| Compound | Space group | Method | Result |
|---|---|---|---|
| TiPdAu6 | C2/m | r²SCAN | bulk modulus B 159 GPa |
| K3Sr2TcO6 | #12 | r²SCAN | calculated VBM–CBM gap 0.43 eV |
| Ga8O5(BO4)(BO3)3 | #8 | r²SCAN | electron effective mass for density of states calculations 0.43 m_e; CB effective density of states at 300 K 7e+18 cm^-3; gap to the next-higher conduction band 1.79 eV; effective hole mass 35 m_e; hole density-of-states effective mass 16 m_e; effective valence band density of states (300 K) 1.6e+21 cm^-3 |
| Rh3Pt5 | Cmmm | r²SCAN | net magnetization 0.45 Bohr magnetons per atom |